Calculated properties

| compound | symmetry | system | method | remark | result |
|---|---|---|---|---|---|
| gaseous ethanol (EtOH) | - | C atom (bonded to 3 H and C), isolated molecule | all-electron r2SCAN ΔSCF on r2SCAN+rVV10 geometries | - | EB(C 1s) − EB(C 1s of C bonded to 4 H in gas-phase CH₄) -0.11 eV |
| W/o-Hf₀.₅Zr₀.₅O₂/W stack in short circuit ((001)-oriented Pca2_1 film, (110)-oriented metal) | - | 8 cation planes, ordered alloy, bcc W strained to fit the film, single-domain abrupt model, P vs cubic fluorite, P↑ (bottom to top), one added H atom between cation planes 2 and 3 from the bottom, one per 79 Å², zero net charge, planes counted from the interface that P points away from | r2SCAN+rVV10 | not checked against measurements | Bader charge averaged over the cations in cation plane 7 2.66 e; Bader charge averaged over the cations in cation plane 8 2.27 e |
| hydroxylated monoclinic HfO2(-111), with 2.3 terminal OH, 2.3 bridging OH and 2.3 H2O per nm² | - | one impact of a neutral 50 eV Ar atom, incident along the normal, aimed at a point 0.1 Å from the highest Hf atom, on a line that passes 1.78 Å from O 1.0 Å below the top and 0.10 Å from Hf 2.1 Å below the top, slab at 0 K, depths below the host's highest atom, negative above it | r2SCAN molecular dynamics | the pseudopotentials make the closest collision's repulsion too high; the total energy wasn't well conserved; one trajectory, not a mean | slab KE at t = 419.8 fs 8.75 eV |
| gaseous Sn(SiH3)2 | - | name: bis(silyl)tin | G0W0@ωB97X-D3(BJ)//ωB97X-D3(BJ) | - | EB of occupied level 1 (numbered from the HOMO, degenerate levels grouped) 8.3 eV |
| monoclinic zirconium oxide | - | Nb–vacancy defect pair (Nb_Zr–V_O), charge 0, spin 1/2, on the O site with 4 Zr at a mean 2.21 Å, about C1 symmetry, nucleus: Zr with 6 O at 2.07 to 2.22 Å, 3.39 Å from the atom with the most spin | PBEsol on HSE06 geometries | - | ∫(ρ↑ − ρ↓) dV over the atom's Voronoi cell 0.021 electrons |
| the aqueous cleavage of the In-N bond of In(OH)2(H2O)-NHIn(OH)2(H2O) (a cluster model of InN) by HF with H3O⁺ | - | 3 further explicit waters, etchant at 1 mol/L, its parts already together, a path on which the metal first binds the new group | ωB97M-V/C-PCM//B3LYP-D4 | this method missed its lab check; the metal has fewer neighbors than in many solids, so may react far more easily than its film; the metal may hold too few waters; ωB97M-V's barriers on metals are below measured ones; forms with a further bridge, which can be much lower, were left out | largest free energy barrier at 25 °C measured from the reactants or any preceding minimum 94.5 kJ mol⁻¹; per-bond log10 TST rate (rate in s⁻¹) for 1 M preassociated etchant at T = 25 °C -3.8 |
| bare diamond(100), with symmetric dimers (2×1) | - | C atom (bonded to H, N and C) of intact adsorbed pyridine, θ = 0.99 nm⁻² | r2SCAN ΔSCF on r2SCAN+rVV10 geometries | not checked against measurements | C 1s core-level shift relative to C bound to H, N and C in pyridine vapour -0.32 eV; initial-state part of the C 1s shift (relative to C bonded to H, N and C in gaseous pyridine) 1.01 eV; final-state (screening) part of the C 1s shift (relative to C bonded to H, N and C in gaseous pyridine) -1.33 eV |
| interfacial Mg at coincident W(001)/TiN(001) | - | 1 solute per 0.80 nm², 8:9 surface unit cell match, twist angle 45°, TiN strain -0.2% and -0.2% | DFT (r2SCAN) | this method missed its lab check; an idealized interface, with no sites tried inside the TiN | Rice-Wang change in work of separation per solute atom, solute on the W fracture surface (negative if embrittling) -1.93 eV; change in work of separation per area for cleavage that leaves the solute on tungsten -0.38 J m-2 |
| water attack that cleaves the Hf–N bond of the oxidized hafnium nitride surface model HfF₃-NHHf(OH)₃ in an aqueous medium | - | neat H₂O, hydrolytic route, 3 added explicit H₂O | B3LYP-D4/C-PCM | this method missed its lab check; the metal has fewer neighbors than in many solids, so may react far more easily than its film; the metal may hold too few waters; ωB97M-V's barriers on metals are below measured ones; forms with a further bridge, which can be much lower, were left out | free energy rise between the two structures that determine the ωB97M-V barrier (25 °C) 50.6 kJ mol⁻¹ |
| α-quartz silicon dioxide | - | S–Zr defect pair (S_O–Zr_Si), charge -1, spin 1/2, about C1 symmetry, nucleus: O with 1 Si at 1.58 Å and 1 Zr at 1.99 Å, 1.99 Å from the atom with the most spin | DD-PBE0 on HSE06 geometries | - | ¹⁷O Fermi contact term 2.39 MHz; A_dip(¹⁷O) (A∥ = A_iso + 2A_dip) -3.51 MHz; oxygen-17 quadrupole coupling constant (QCC) -2.54 MHz; ∫(ρ↑ − ρ↓) dV over the atom's Voronoi cell 0.047 electrons |
| alpha-aluminium oxide | R3̄c, rhombohedral | C–Y defect pair (C_Al–Y_Al), charge 0, spin 1/2, about C1 symmetry, nucleus: O with 1 C at 1.38 Å, 2 Al at 1.94 to 2.17 Å and 1 Y at 2.29 Å, 1.38 Å from the atom with the most spin | hybrid DFT (HSE06) | - | ¹⁷O Fermi contact term -15.7 MHz; A_dip(¹⁷O) (A∥ = A_iso + 2A_dip) -14.7 MHz; oxygen-17 quadrupole coupling constant (QCC) -9.17 MHz; EFG asymmetry (Vxx − Vyy)/Vzz 0.15; ∫(ρ↑ − ρ↓) dV over the atom's Voronoi cell 0.075 electrons; atomic s spin population ρs (PAW sphere) 0.002 electrons |
| NbSi₂ (niobium disilicide) | P6₂22, hexagonal | Au diffusing by the vacancy mechanism, substituting for Si, as a complex with a vacant Si site | PBEsol on r2SCAN geometries | the same calculation in r2SCAN missed its lab check | activation energy for diffusion with a frozen-in vacancy concentration 0.68 eV |